We ran HSEsol on a free-standing 2D crystal of platinum sulfide (PtS2) (constrained to the PtSe2 lattice) and found that its calculated band gap E_g is 2.12 eV.
When cubic Laves phase SrIr2 (-3.6% strain along the [111] axis, no transverse cell relaxation) is calculated with optB88-vdW, the electronic DOS in a window of about ±0.2 eV centered on the Fermi energy is 0.987 states/eV per atom.